Calculated properties

Formula & Space group & Theory & Elastic stiffness constant C$_{44}$ [GPa] & ν$_{H}$ \\
\hline
Ta$_{3}$WC$_{3}$ & R3m, No. 160 & MACE-MPA-0 (machine-learned potential) & 15.27 & 0.410 \\